According to r²SCAN, FeCo3S8 [R-3] has a magnetic moment per atom of 0.25 Bohr magnetons per atom.

According to PW91, trigonal ZnBeSeTe [No. 156] has an electron effective mass of 0.14 m0.

According to r²SCAN, monoclinic Fe3Si2O8 [No. 14] has a magnetic moment per atom of 0.00 Bohr magnetons per atom.

According to GGA-PBEsol, rhombohedral Nb3WMo3 [No. 160] (+2% biaxial strain in the (0001) plane) has a mean density of states in a window of roughly ±0.2 eV centred on E_F of 0.795 states/eV per atom, a strain energy per atom of 12.10 meV/atom and a ⟨σ_∥⟩ (tension positive) of 5.991 GPa.

According to GGA-PBEsol, rhombohedral Cs6OBr4 [No. 167] has a cell length a of 13.57 angstrom, a unit-cell edge length c of 17.22 angstrom, a ρ of 4.111 g/cc, an average nearest-neighbor distance of 3.126 angstrom, a shortest center-to-vertex distance in the Cs coordination polyhedron of 2.851 angstrom and a longest Cs–neighbour distance in the first coordination sphere of 2.851 angstrom.

According to GGA-PBE, ScGaN2 [P4/mmm] has a Hill shear modulus of 130.2 GPa, an E_VRH of 317.9 GPa, a C11 of 396.7 GPa, a C12 of 52.99 GPa, a C13 of 125.6 GPa and a C33 of 305.9 GPa.

At the GGA-PBEsol level, tetragonal PbGeC2 [No. 115] shows an enthalpy of formation of 0.99 eV per atom.

At the r2SCANh level, trigonal Hg2STe [No. 156] (+2% biaxial strain in the (0001) plane) (remark: doubtful: the k-mesh, or the interpolation on it, may be too coarse) shows a calculated bandgap of 0.26 eV.